Computed values

α-cristobalite SiO2(101) with 4.9 single silanols per nm², band of the bend of OH bonded to Si (mixed with the Si-O stretch of OH bonded to Si; motion of the slab's own bonds; 3 modes per cell) at the reacting site before the step O-H* + Si(nPr)(OMe)3 → O-Si(nPr)(OMe)2* + MeOH, 1.6 nm² cell by r2SCAN+rVV10 (remark: not checked against measurements) → absolute IR intensity A per cell (E-field perpendicular to the surface) 2.8 km/mol
bare Ir(111) surface, band of the antisymmetric Ru-C stretch of CH bonded to two C and Ru (the lower in wavenumber of 2 such; one mode per cell) at the reacting site after the step Ru(EtCp)2 → C14H17Ru* + H* (Ru(EtCp)2 dissociates at a C-H bond of an ethyl's CH3), lateral cell size 1.0 nm² by rev-vdW-DF2 (remark: the product may have lower forms) → average length of the stretching bonds 2.187 Å
a-In–Ga–Zn–O with cation ratio In:Ga:Zn = 10:1:1, In atom (bonded to 6 O; 3.68 Å from the defect) at an O vacancy holding one H (charge +1; as H on metal; the missing O was bonded to 1 In, 1 Ga and 1 Zn; nearest metals Ga at 1.8 Å, Zn at 2.0 Å, In at 2.2 Å, In at 3.3 Å and In at 3.7 Å) by DFT-r2SCAN (remark: not checked against measurements; a learned potential made the glass; the structure isn't a minimum in HSE06; without the cell's charged background, about 0.2 eV higher per unit of positive charge; with the core hole its sign may differ) → In 1s XPS binding energy shift (initial-state approximation) referenced to the mean of all In sites in the defect-free film 0.18 eV, defect-induced initial-state shift in the In 1s binding energy of the same atom 0.06 eV
m-hafnium(IV) oxide, Zr on the Hf site next to interstitial Cu, charge +3, atom: Zr with 7 O at 2.04 to 2.32 Å, part of the defect by PBEsol ΔSCF on r2SCAN geometries (remark: such values missed their lab check, which had only other elements) → Zr 3d core-level shift with respect to Zr_Hf in the 0 charge state 0.69 eV
amorphous ZrO2 film on amorphous Al2O3, Zr atom (bonded to 7 O at 2.12 to 2.36 Å; 1.9 Å from the defect's centre; 2.6 Å into the amorphous ZrO2 from the interface) at an O vacancy (charge 0; 4.2 Å into the amorphous ZrO2 from the interface) in a stack by r2SCAN ΔSCF on HSE06 geometries (remark: atoms' shifts narrowly missed their lab check; one small model of the interface; includes a wider rearrangement of the stack) → change in the same atom's Zr 3d binding energy on introducing the defect -1.47 eV
coherent Si0.5Ge0.5/Si(001) heterostructure with Si0.5Ge0.5 strained to the substrate, Si atom (bonded to 2 Si at 2.34 to 2.42 Å and 1 Ge at 2.42 Å; 2.0 Å from the defect's centre; 6.4 Å into the Si0.5Ge0.5 from the interface) at a Si vacancy (charge -2; 7.7 Å into the Si0.5Ge0.5 from the interface) in a stack by DFT-HSE06 (remark: one small model of the interface; not converged with the cell's size) → IAO partial charge on Si in the ground state -0.08 e
pristine Co(0001), C atom (bonded to 2 H and 2 C; one of 2 alike) of intact adsorbed BuOH, 1.19 nm⁻² coverage by RPBE ΔSCF on r2SCAN+rVV10 geometries (remark: not checked against measurements; the hole is probably overscreened in this small cell) → core-level C 1s binding-energy shift (relative to C bonded to 2 H and 2 C in gaseous BuOH, a mean over 2 such atoms, after adding the adsorbate-free surface's work function) -0.61 eV
migration of the O atom deeper into tetragonal MoSi2 at its Si-terminated (112) surface, O overlayer of areal density 9.7 nm⁻² (8 atoms per cell), most weakly held atom penetrating from its optimal site on the surface to its optimal site no more than 2.15 Å beneath it, remainder left adsorbed by RPBE on rescaled rev-vdW-DF2 geometries (remark: not checked against measurements; the layer reconstructs the surface, and other reconstructions may be lower; metastable, as a structure with another adatom moved lies lower) → zero-point-exclusive overall barrier height 1.47 eV
bare W(110), C atom (in C6H15NSi; bonded to 3 H and C; one of 3 alike) of reacted SiH3(NiPr2) (split into C6H16NSi (on W) and H (on W)), coverage 0.88 per nm² by PBEsol ΔSCF on r2SCAN+rVV10 geometries (remark: not checked against measurements; other products may be lower; the hole is probably overscreened in this small cell; a charge-transfer final state, so the main line may lie higher) → work-function-corrected C 1s BE shift (adsorbate-free surface Φ added) relative to C bonded to 3 H and C in gas-phase SiH3(NiPr2) -0.25 eV
isolated slab with 6 metal-atom layers built from bulk antipolar Pbca ZrO2 in the (001) orientation, a × b × c = 10.1 × 5.3 × 5.1 Å for indexing, unterminated, 1 Ti_Zr in a 53 Å² surface cell, dopants in the surface-most cation layer by r2SCAN+rVV10 (remark: not checked against measurements) → solution energy with chemical potentials set by rutile TiO2 and m-ZrO2 -0.407 eV per Ti, dopant-induced shift in the vacuum-level step ΔE_vac (dopant side minus far side) 0.19 eV
gaseous NiCp(OH), name: (cyclopentadienyl)(hydroxo)nickel by G0W0@ωB97X-D3(BJ)//ωB97X-D3(BJ) (remark: not checked against measurements) → BE of occupied level 19 (levels counted from the highest, degeneracies grouped) 17.9 eV, BE of occupied level 20 (levels counted from the highest, degeneracies grouped) 18.4 eV, BE of occupied level 21 (levels counted from the highest, degeneracies grouped) 22.9 eV, BE of occupied level 22 (levels counted from the highest, degeneracies grouped) 27.5 eV, BE of occupied level 23 (levels counted from the highest, degeneracies grouped) 29.0 eV
CuAl2 (I4/mcm), free-standing 0.75 nm thick (101) film, 12 atomic layers, both faces Al-terminated and cut 0.34 Å above the next Cu layer, with 4.3 Cl atoms/nm² adsorbed in an ordered layer on the top face by PBEsol on rescaled r2SCAN geometries → electronic density of states D(EF) per atom of the conducting material 0.479 states/(eV atom)
a-InZnO (In:Zn = 1:5), Zn atom (bonded to 5 O; to 4 O without the defect; 3.31 Å from the defect) at interstitial H (charge -1; as a hydroxyl; nearest metals Zn at 2.5 Å, Zn at 2.6 Å, Zn at 2.6 Å, Zn at 2.7 Å and In at 2.7 Å) by HSE06 on r2SCAN geometries (remark: such values missed their lab check; a learned potential made the glass; it may ionize in a larger cell; metals trap two of the electrons, and in HSE06 such forms are almost never as stable as charge +1; includes a lasting rearrangement of the glass) → electric quadrupole interaction constant C_Q(⁶⁷Zn) -18.7 MHz
zinc monoxide (ZnO), Mo on the Zn site, charge state +2, 2 unpaired electrons, free-carrier scattering neglected, defect concentration 1 × 10²⁰ cm⁻³ by r2SCAN + T-matrix and Boltzmann transport (remark: this method missed its lab check on dopants that give free carriers; the defect's scattering is probably a little low; leaves out scattering by the defect's spin or reorientation; rough, as an atom is too loosely held to be harmonic; its structure depends on the supercell's size) → κ_lat perpendicular to c at 300 K 27.4 W m-1 K-1, κL ∥ c at 300 K 25.1 W m-1 K-1
a-InZnO (In:Zn = 5:1), O atom (bonded to 3 In and 1 Zn; 3.87 Å from the defect) at an O vacancy (charge +2; the missing O was bonded to 4 In; nearest metals In at 1.8 Å, In at 2.4 Å, In at 2.9 Å, In at 3.0 Å and Zn at 3.2 Å) by LAK on r2SCAN geometries (remark: such values missed their lab check; a learned potential made the glass) → C_Q (e²qQ/h) of ¹⁷O 1.92 MHz
pristine Ta(110), surface Ta atom (bonded to 10 Ta, and to 5 C of the adsorbate; level with the adsorbate-free surface's top heavy atom) beside intact adsorbed HfCp(NMe2)3, 0.81 nm⁻² coverage by r2SCAN+rVV10 (remark: partly dissociated, with a bond stretched by over 18%) → length of the shortest tantalum–tantalum bond 2.77 Å, largest bond length d(Ta–Ta) 3.26 Å, d_min(Ta_surf–C_ads) 2.28 Å, longest surface–adsorbate Ta–C bond 2.72 Å
polar orthorhombic Hf0.25Zr0.75O2 (space group 29) with a cation-site Si fraction of 3.12%, fully relaxed, single Zr24Hf7SiO64 SQS by DFT (LDA) (remark: not checked against measurements) → computed energy gap (counting any defect levels) 3.87 eV
Ge_2Si≡Ge• centre near the interface of SiO2 on relaxed Si0.25Ge0.75(001), 0.5 Å into the Si0.25Ge0.75 from interface 2, total charge +1, reaction: Ge-H → bare Ge + H in a nearby bond by DFT-r2SCAN (remark: one path at one site in one model; more than one step, with one saddle converged; a carrier stays in the bands, so the reacting atoms have another charge; the same calculation in HSE06 missed its lab check) → forward reaction barrier 2.05 eV, activation energy of the reverse reaction 0.69 eV
rutile (titanium(IV) oxide), Ta on the Ti site, charge 0, spin 1/2, about C2v symmetry, nucleus: O with 3 Ti at 1.86 to 2.03 Å, 2.03 Å from the atom with the most spin, mean of 2 alike, the lower in isotropic coupling's size of 2 such by r2SCAN on HSE06 geometries (remark: the defect's images may have set the spin's place; in a test radical the isotropic part was over 25% off the all-electron value) → isotropic hyperfine parameter a for ¹⁷O 3.80 MHz, anisotropic part b of the ¹⁷O hyperfine interaction (A∥ = a_iso + 2b) -1.91 MHz
amorphous In-Ga-Zn oxide (In:Ga:Zn = 2:3:1), Zn atom (bonded to 4 O at 1.85 to 2.11 Å), defect-free, quenched sample 6 by HSE06 on r2SCAN geometries (remark: such values missed their lab check; a learned potential made the glass) → electric quadrupole interaction constant C_Q(⁶⁷Zn) 32.9 MHz
the gas-phase protolysis AlH(CH3)(OH) + H2O → AlH(OH)2 + CH4 by ωB97X-D3(BJ) → 298 K reaction entropy at 1 bar -18.5 J/(mol K), ΔZPE of reaction 4.2 kJ mol⁻¹
the gas-phase protolysis W(NH2)F5 + NH3 → W(NH2)2F4 + HF by CCSD(T)//ωB97X-D3(BJ) (remark: the same calculation in ωB97M-V missed its lab check on transition metals' reaction enthalpies) → enthalpy change of the reaction at 298 K 29.3 kJ mol⁻¹
cubic diamond (carbon), substitutional S next to a C vacancy, charge -1, spin 1/2, about D3d symmetry, nucleus: C with 4 C at 1.52 to 1.55 Å, 2.67 Å from the atom with the most spin, mean of 12 alike by r2SCAN on HSE06 geometries → Voronoi atomic spin population ρ -0.001 electrons
bare Pt(111) surface, reaction Cu(acac)2 → Cu(acac)* + acac* (dissociative adsorption), 1.07 nm² slab cell by rev-vdW-DF2//r2SCAN+rVV10 (remark: r2SCAN+rVV10 missed its lab check on barriers; a higher saddle may lie on the way; crowded by its periodic images; its electronic state is in doubt; the saddle covers only a later part of the step) → Ea from the adsorbed state 0.52 eV, ETS − E(separated reactants) -1.74 eV